Calculated properties

| Compound | Symmetry | Theory | ΔE_f [eV per atom] |
|---|---|---|---|
| Ti₄GeSi₇ | I2₁2₁2₁, No. 24 | r2SCAN | -0.50 |
| Mg₅Cd₃Hf₃SnO₁₆ | P1, No. 1 | r²SCAN+rVV10 | -2.77 |
| Ni(NO3)2·2H2O | P21/c | r²SCAN+U+rVV10 | -0.81 |
| CaZn(SO₄)₂ | P4̄n2, No. 118 | HSE06 | -1.90 |
| Na₃LiGa₃Ge₃O₁₂(OH) | R3c, No. 161 | r2SCAN | -1.93 |
| Ge₃W₂MoO₁₂ | C2/m, No. 12 | r²SCAN+rVV10 | -2.01 |
| RbKLi₂Mn₄As₄ | Pmma, No. 51 | r2SCAN | -0.69 |
| CsNb₆P₃S₆ | P6̄2m, No. 189 | r²SCAN+rVV10 | -1.30 |
| Na₈Ba₃SrMg₄(PO₄)₈ | P3̄, No. 147 | r2SCAN | -2.81 |
| HfZr₂Se₂ | I4/mmm, No. 139 | r²SCAN+rVV10 | -1.21 |
| Mo₃Te₄ | R3̄, No. 148 | r²SCAN+rVV10 | -0.29 |
| Hf₂InB₃ | P3̄m1, No. 164 | r2SCAN | -0.83 |
| RbLiO | Pnma, No. 62 | HSE06 | -1.38 |
| In₃AlS₆ | I4₁/amd, No. 141 | HSE06 | -0.78 |
| CaLaGaSiN₄ | I4̄, No. 82 | HSE06 | -1.05 |
| CsSc13In12Hf5Se36 | P-1 | r²SCAN+rVV10 | -1.43 |